Calculated properties

Task: estimate the r²SCAN+rVV10, against HSE06's band edges result for Li_Sn in K2Se2Sn (P21/c).
Answer: acceptor energy level EA measured from the top of the valence band 0.74 eV and deepest defect level measured from the nearest band edge 0.74 eV

Q: What does r²SCAN+rVV10 give for the (10-14) surface of Ge4SeSnTe4 (R3m)?
A: The surface energy σ is 0.46 J/m².

Q: What does HSE06, as a correction to r²SCAN+rVV10 give for the (010) surface of CuCdAlS3 (Cm)?
A: The HSE06 ionisation potential (IP) is 5.77 eV and the electron affinity χ of the lowest-energy surface calculated with HSE06 is 3.79 eV.

Q: What does DFT-r2SCAN give for BiHoPt (F-43m)?
A: The volume per atom is 24.7 Å³/atom.

Task: estimate the DFT-r2SCAN result for GaRh3Sc2 (P-3m1).
Answer: root-mean-square Fermi speed ⟨v_F²⟩^(1/2) 4.11 10⁵ m/s, plasma energy along the a direction 2.00 eV, b-axis plasma energy ħω_p 2.00 eV and plasma frequency for light polarized along c 2.06 eV

Task: estimate the r²SCANh result for HfN4Zr2 (Pnma).
Answer: calculated electronic band gap 1.18 eV

Q: What does DFT-r2SCAN give for CeO24Zr11 (Cm)?
A: The modulus of elasticity in shear is 69 GPa and the elastic modulus is 185 GPa.

Task: estimate the r²SCAN+rVV10 result for Cd8Hg7IrS8Se8 (P1).
Answer: density 6.60 g cm⁻³, decomposition energy ΔEd (compound minus competing phases) 116 meV atom⁻¹, energy of cohesion 2.59 eV atom⁻¹ and N(EF) 0.02 per eV per atom

Task: estimate the RPBE result for Ag2Pd5Sn (I4/mmm) (remark: on (114)).
Answer: DFT-RPBE potential of zero charge (pzc) -0.09 V and RPBE electric double-layer capacitance 15.8 μF/cm²

Task: estimate the DFT-r2SCAN result for La2Ni2O9Sr2Tl (Fmm2).
Answer: ΔEf -2.41 eV atom⁻¹

Task: estimate the DFT-r2SCAN result for the (221) surface of A15 Zr3Sn (Pm-3n).
Answer: work function φ 3.63 eV

Task: estimate the DFT-r2SCAN result for C14 ZrAl2 (P63/mmc).
Answer: degree of elongation of the equilibrium particle shape 1.02, flatness of the Wulff polyhedron 1, fraction of the Wulff shape covered by the predominant {hkl} family 26 %, Wulff-averaged surface energy 1.77 J/m², formation energy E_f of 5 nm NPs -0.368 eV atom⁻¹ and ECS sphericity 0.98

Task: estimate the r²SCAN0 result for LuO27Sr26 (Fm-3m).
Answer: total magnetic moment per atom 0.00 μB per atom

Q: What does r²SCAN+rVV10 give for MgO12S3Zr (R-3)?
A: The total magnetic moment per atom is 0.00 μB per atom.

Q: What does DFT-r2SCAN give for the (0001) surface of Ru3W (P63/mmc) (slab: large)?
A: The H2O adsorption energy using the regularized-restored SCAN (r²SCAN) functional is -0.65 eV, the NH3 adsorption energy using the regularized-restored SCAN (r²SCAN) functional is -1.05 eV and the r²SCAN relative adsorption energy ΔΔE_ads(H2O − NH3) is 0.40 eV.

Task: estimate the DFT-r2SCAN result for InAsTe3 (P21/c).
Answer: ΔEf -0.10 eV atom⁻¹

Q: What does DFT-r2SCAN give for the (010) surface of CsCuSe3Zr (Cmcm)?
A: The surface energy σ is 0.26 J/m².

Task: estimate the DFT-r2SCAN result for Al8NiO28Si7 (P1).
Answer: density 3.25 g cm⁻³, decomposition energy ΔEd (compound minus competing phases) 62 meV atom⁻¹ and energy of cohesion 6.26 eV atom⁻¹

Q: What does DD-RSH-CAM with spin-orbit coupling give for Mg3SSe2 (Cc)?
A: The calculated electronic band gap is 4.71 eV.

Q: What does DFT-HSE06 give for BaCl3H (P21/m)?
A: The calculated electronic band gap is 6.99 eV.

Task: estimate the DFT-r2SCAN result for HfMg6O8 (Fm-3m).
Answer: volume per atom 10.5 Å³/atom

Task: estimate the DFT-r2SCAN result for Ba3Mn2O8 (R-3m).
Answer: density 5.34 g cm⁻³, decomposition energy ΔEd (compound minus competing phases) -62 meV atom⁻¹ and energy of cohesion 5.28 eV atom⁻¹
Experimentally, Ba3Mn2O8 (R-3m) has a density of 5.25 g/cm³.

Q: What does DFT-r2SCAN give for BaO9Ti4 (Pmmn)?
A: The density is 4.50 g cm⁻³, the decomposition energy ΔEd (compound minus competing phases) is 9 meV atom⁻¹ and the energy of cohesion is 6.68 eV atom⁻¹.
As measured, it has a density of 4.6 g/cm³ (given as specific gravity).

Q: What does DFT-r2SCAN give for L12 CrPd3 (Pm-3m)?
A: The bulk modulus B0 is 169 GPa.